First-principles data

| compound | symmetry | system | theory | result |
|---|---|---|---|---|
| Al1 O6 Tm3 | Cmc2_1, #36 | - | DFT-r2SCAN | cell volume per atom 12 A^3/atom |
| MnFeNi4Rh2 | I4/mmm | - | DFT-r2SCAN | net magnetization 1.4 μB/atom |
| Bi3 O1 Sr5 | I4/mcm, #140 | (100) face | r2SCAN+rVV10 | surface energy γ 0.6 J m⁻² |
| Pd1 Se1 Sr1 | Cmcm, #63 | - | DFT-r2SCAN | cell volume per atom 25 A^3/atom |